DFT results

L21 VMn2Al(110) surface (4.1 Å slab) was studied in DFT (r2SCAN) (remark: doubtful: it includes the strain energy of another functional's geometry), where its γ_surf equals 2.03 J/m^2.

monoclinic Co4 Hf1 Si4 Zr1(010) surface [C2/m, #12] (3.7 Å slab) was studied in DFT-PBEsol, where its γ_surf equals 2.63 J/m^2.

Within DFT (LDA), Na3As-type Na3P(0001) surface (8.8 Å slab) is found to have a γ_surf of 0.44 J/m^2.

Within PET-MAD-S 1.6 (machine-learned potential), rhombohedral ordered Mg0.5Cd0.5S(11-20) surface [R-3m, #166] (3.8 Å slab) is found to have a γ_surf of 0.62 J/m^2.

The (010) surface of ZrTiSiGe [P21/m] (7.4 Å film) was studied in DFT-PBE (remark: doubtful: it includes the strain energy of another functional's geometry), where its γ_surf equals 1.67 J/m^2.

Within DFT-PBE, trigonal B1 In1 N1 P1(11-20) surface [P3m1, #156] (10.1 Å slab) is found to have a γ_surf of 0.56 J/m^2.

tetragonal Cd1 Sn1 Te4 Tl2(100) surface [I-42m, #121] (4.3 Å slab) was studied in DFT-PBE, where its γ_surf equals 0.14 J/m^2.

Within DFT-PBEsol, the (110) surface of Fe3NiB2 [Fmm2] (7.2 Å film) is found to have a γ_surf of 2.88 J/m^2.